formula  space group  case  method  remark  result
ordered Sc4.5Al1.5N  #164  point defect Fe_Al (site 2 of 2), site fraction 1/6  MS-B86bl  -  density of states within about 0.4 eV of the Fermi level 0.707 states/eV per atom; spin polarisation near the Fermi level -15.24 %; net spin moment of the cell 0.161 μB; largest spin moment on one atom 2.725 μB
Hf2Zr5NbN8  #10  -  HSE  -  density of states within about 0.4 eV of the Fermi level 0.268 states/eV per atom
TaWMo2C4  #156  point defect P_C (next to 3 Ta and 3 W), site fraction 1/16  HSE12  -  density of states within about 0.4 eV of the Fermi level 0.215 states/eV per atom
TiVMo2N4  #187  point defect S_N (next to 3 Mo and 3 V), site fraction 1/16  r2SCAN-L  -  density of states within about 0.4 eV of the Fermi level 0.416 states/eV per atom
In3Se  R-3m  -  r2SCAN+SOC  -  density of states within about 0.4 eV of the Fermi level 0.371 states/eV per atom
RhAu2Zn5  #69  -  r²SCAN  -  density of states within about 0.4 eV of the Fermi level 0.267 states/eV per atom
cubic Laves phase TiCo2  -  point defect Ge_Ti, site fraction 1/8  WC  -  density of states within about 0.4 eV of the Fermi level 1.427 states/eV per atom; spin polarisation near the Fermi level -29.42 %; net spin moment of the cell 9.237 μB; largest spin moment on one atom 0.712 μB
Fe  #225  -  HISS  doubtful  density of states within about 0.4 eV of the Fermi level 0.441 states/eV per atom
ScCo2NiC  P4/mmm  -  DFT-LDA  -  density of states within about 0.4 eV of the Fermi level 0.684 states/eV per atom
TaSn4Se10  #164  -  rVV10  doubtful: the cell's symmetry or starting geometry may have kept it from a lower structure  density of states within about 0.4 eV of the Fermi level 0.247 states/eV per atom
BaCaPb4  Pnma  -  GGA-PBEsol  -  density of states within about 0.4 eV of the Fermi level 0.516 states/eV per atom
Hf4NbN4  #87  -  vdW-DF3-opt1  -  density of states within about 0.4 eV of the Fermi level 0.340 states/eV per atom
La3Zn2  #139  point defect Y_La (13-fold site), site fraction 1/15  GGA-PBEsol  -  density of states within about 0.4 eV of the Fermi level 1.023 states/eV per atom
In5Sn2Bi4  #10  -  HSE  -  density of states within about 0.4 eV of the Fermi level 0.435 states/eV per atom
Nb7Mo5  #65  point defect N_i^{0}, 24 atoms per supercell  r2SCAN-L  -  density of states within about 0.4 eV of the Fermi level 0.687 states/eV per atom
InSn  #59  point defect Zn_In, x_Zn = 12.5%  HSE  -  density of states within about 0.4 eV of the Fermi level 0.413 states/eV per atom
Sc2Ir5B4  #69  point defect V_Ir^{0} (site 2 of 3), 33 atoms per supercell  HSEsol  -  density of states within about 0.4 eV of the Fermi level 0.268 states/eV per atom
Ta2Ru3IrAl2  #99  -  SOGGA11  -  density of states within about 0.4 eV of the Fermi level 0.549 states/eV per atom
MnPd5  #12  -  HSE  not the ground state  density of states within about 0.4 eV of the Fermi level 0.535 states/eV per atom; spin polarisation near the Fermi level -50.87 %; largest spin moment on one atom 4.494 μB
Sc4PdAu2Ga  R-3m  neutral Pd-on-Au antisite, 32-atom cell  MS0  -  density of states within about 0.4 eV of the Fermi level 0.583 states/eV per atom
Ti3MoCu2  #123  -  HSEsol  -  density of states within about 0.4 eV of the Fermi level 0.790 states/eV per atom
Cu3PSe4  #215  point defect Se_P^{0}, 32 atoms per supercell  GGA-PBEsol  -  density of states within about 0.4 eV of the Fermi level 0.406 states/eV per atom
Zr2Nb2C3  #12  -  HSE  -  density of states within about 0.4 eV of the Fermi level 0.250 states/eV per atom
LaInAl  P31m  -  r²SCAN  -  density of states within about 0.4 eV of the Fermi level 0.556 states/eV per atom